Computed values

* Ga₇P₂As₃Sb₂ (Cm), at 2 gigapascals: GGA-PBEsol atomic volume 23 Å^3/atom
* InSb (Cmcm), +2% biaxial strain in the (100) plane: GGA-PBEsol density of states within about 0.4 eV of the Fermi energy 0.391 states/eV per atom, mean in-plane stress (negative in compression) 2.008 GPa
* Pd₃ScMg₂ (P4/mmm): GGA-PBEsol density of states within about 0.2 eV of the Fermi energy 0.468 states/eV per atom, stiffness matrix element C44 51.88 GPa
* BiGaPt₂Hf₂ (Pmm2): r²SCAN energy relative to the ordered I4̄2d structure 30.51 meV atom⁻¹